Compound & Case & Theory & Remark & Transition level above valence band of amorphous In3GaZn2O8 (+2/+1) [eV] & Transition level above valence band of amorphous In3GaZn2O8 (+2/0) [eV] \\
\hline
Ge_In with added H near the a-HfO$_2$/a-In$_3$GaZn$_2$O$_8$ interface & 3.3 Å into the amorphous In3GaZn2O8 from interface 1 & r2SCAN & one site in one model; one charge is only metastable; the glass itself may hold the carrier; its depth differs with its charge; the same calculation in HSE06 missed its lab check & 2.08 & 1.44 \\